First-principles data

Ni2AlO4 [Fd-3m, no. 227], (100) surface / RPBE / energy of hydrogen adsorption with the revised Perdew–Burke–Ernzerhof (RPBE) functional: -0.82 eV